Calculated properties

At the r2SCAN level, SrCu4O3 in Pmma shows a theoretical E$_{g}$ of 0.00 eV.
At the r2SCAN level, Cs2SrSnI6 in C2/m shows a net magnetic moment μ of 0.00 μB/atom.
According to r2SCAN+rVV10, MgAl$_{2}$Se$_{4}$ in I$\bar{4}$2m has an E$_{f}$ of -1.13 eV per atom.
At the r2SCAN level, VWCu$_{2}$ in P$\bar{1}$ shows an average volume per atom of 13.1 Å3/atom.
At the PBEsol level, Ca$_{6}$CoPd$_{8}$Si$_{3}$ in C2/m shows an average volume per atom of 17.4 Å3/atom.
According to the RPA on the volume (on r2SCAN's orbitals), Nb$_{2}$Cu$_{2}$Be$_{15}$ in R$\bar{3}$m has a RPA atomic volume of 9.20 Å3/atom.
According to r2SCAN+rVV10, K$_{4}$LiBi$_{11}$Fe$_{12}$O$_{38}$ in F$\bar{4}$3m has a net magnetic moment μ of 0.00 μB/atom.
At the HSE06 level, KLaReTcO$_{6}$ in P$\bar{6}$m2 shows a net magnetic moment μ of 0.00 μB/atom.
When Ga2O (phase not stated) is measured, the density is 4.77 g/cm³. According to r2SCAN, Ga$_{2}$O in Pca2$_{1}$ has a D$_{calc}$ of 5.52 g/cm³, an E$_{hull}$ (compound itself excluded from the hull) of 86 meV/atom, a cohesive energy E$_{c}$ of 3.93 eV per atom and a DOS at E$_{F}$ of 0.10 per eV per atom.
At the r2SCAN+U level, CoHfO$_{3}$ in P6$_{3}$cm shows a theoretical E$_{g}$ of 3.05 eV.
At the the RPA on formation and cohesion (on r2SCAN's orbitals) level, Ta3Te in C2/m shows a formation energy from exact exchange plus RPA correlation (EXX+RPA) of -0.12 eV per atom and a RPA cohesive energy of 6.72 eV per atom.
At the r2SCAN+U level, Ba$_{2}$FeCrO$_{5}$ in Pmc2$_{1}$ shows an E$_{f}$ of -2.54 eV per atom.